* a-SiO2 with a surface OH coverage of 4.1 per nm², reaction OH* + Hthd → thd* + H2O (Hthd = 2,2,6,6-tetramethyl-3,5-heptanedione (enol)), surface cell area 1.45 nm², p = 10 Pa: transition-state theory on r2SCAN+rVV10 (remark: this method missed its lab check on sticking probabilities; one patch of a glass that a learned potential made; the slab has a lower form) Arrhenius activation energy of the reaction from the adsorbed state at 250 °C 1.17 eV, log10(A / s⁻¹) for the reaction from the adsorbed state at 250 °C 12.0, log10(k/s⁻¹) from the adsorbed state at 250 °C 0.7, log10 of the backward rate constant (s⁻¹) at 250 °C 6.9, log10 of the reaction probability per surface collision at 250 °C -6.9